We ran r²SCAN + transition-state theory with r²SCAN vibrations on the Rh monovacancy on the Si termination of MnP-type RhSi(011) (without reconstruction, thermodynamically most stable termination) (remark: this method missed its lab check on pure metals' adatoms; a lower path may exist) and found that its log10 of the in-plane defect diffusivity perpendicular to [100] in cm²/s at 300 °C is -19.3, its decimal logarithm of the thickness-weighted surface mass diffusivity δD in cm³/s at 100 °C, across [100], in the stoichiometric crystal is -55.8, its decimal logarithm of the thickness-weighted surface mass diffusivity δD in cm³/s at 300 °C, across [100], in the stoichiometric crystal is -39.1 and its decimal logarithm of the thickness-weighted surface mass diffusivity δD in cm³/s at 400 °C, across [100], in the stoichiometric crystal is -34.5.